Calculated properties

According to r²SCAN, TiSiO4 (space group P21/c) has a hole mass (harmonic mean over directions) of 1.714 m_e.
At the WC level, L12 Ni$_3$Mn (space group Pm-3m, No. 221) shows a density of states within about 0.2 eV of the Fermi level of 1.084 states/eV per atom, a spin polarisation near the Fermi level of 7.04 % and a largest spin moment on one atom of 3.136 μB. When it is measured, the ordered moment is 3.18 μB (Cu3Au type, ordered, for Mn, 298 K, neutron diffraction).
According to HSE, hexagonal InN has a theoretical band gap of 0.72 eV. In experiments on InN (P63mc), the band gap is 0.7 eV (wurtzite, 298 K, approximate).
At the r2SCAN+rVV10 level, tetragonal ordered Hf$_{0.5}$Ti$_{0.5}$C (space group P4/mmm, No. 123) shows a theoretical band gap of 0.00 eV.